Simulation summary

compound, space group, system, functional, result
BaNi2B2, Cmcm, -, r²SCAN, theoretical density 5.70 g/cm³; decomposition energy (negative if stable) -43 meV atom⁻¹; E_coh 5.11 eV atom⁻¹; D(EF) 0.43 per eV per atom
tetragonal ordered K0.5Na0.5AlTeS, P42_12, -, r2SCAN+rVV10, average volume per atom 26.2 A^3/atom
CaAu2HfO4, P2/m, (11-1) surface, r²SCAN, E_surf 0.67 J/m^2
monoclinic WMo2O8, C2/m, -, r2SCAN+U+rVV10, formation enthalpy -1.90 eV atom⁻¹